{"formula": "InGaZnO4 (amorphous, quench rate = 3 K/ps)", "case": "Ga atom (neighbours O at 1.81, 1.83 and 1.89 Å; H at 1.65 Å; nearest metal Zn at 3.04 Å; 1.65 Å from the defect) at an O vacancy holding one H (charge +1; as H on metal; the missing O was bonded to 2 In and 1 Ga; nearest metals Ga at 1.9 Å, In at 2.0 Å, In at 2.4 Å, Ga at 3.3 Å and Zn at 3.4 Å)", "xc": "r2SCAN ΔSCF", "remark": "not checked against measurements; a learned potential made the glass; without the cell's charged background, about 0.2 eV higher per unit of positive charge", "EB(Ga 2p) − ⟨EB(Ga 2p, defect-free film)⟩ [eV]": 0.28}